r²SCAN gives O interstitial near the Si(110) interface with SiO2 (0.5 Å into the Si from interface 2, bonded to 2 Si at charge 0) (remark: one site in one model; shallow levels aren't counted) a stable charge across the gap of Si of 0.00 e.

HISS gives a regular Si atom (as a self-trapping site) near the interface of HfO2/SiO2 on Si(110) (depth 2.4 Å in a-SiO2 from interface 1, top Si(110) face/SiO2, site bound to 4 O) (remark: one site in one model; shallow levels aren't counted) a stable charge across the gap of Si of 0.00 e.